DFT results

1. zinc-blende cadmium(II) sulfide (F-43m, cubic), +3% shear deformation between [110] and [001]: SCAN+rVV10 energy relative to the unstrained structure 2.091 meV atom⁻¹, τ_shear 0.820 GPa
2. ordered AlSe0.25S0.75 (Cm, monoclinic): rVV10 mean atomic volume 23 Å^3/atom
3. CaPt4YZn2 (P-6m2, hexagonal): WC DOS within ~0.2 eV of EF 0.401 states/eV per atom
4. IrNbSi (F-43m, cubic): DFT (r2SCAN) Poisson's ratio from the Hill-averaged bulk and shear moduli 0.315, polycrystalline longitudinal elastic wave velocity vl 5.845 km s⁻¹, transverse elastic wave velocity in the polycrystal 3.039 km s⁻¹, ΘD (elastic) 391.5 K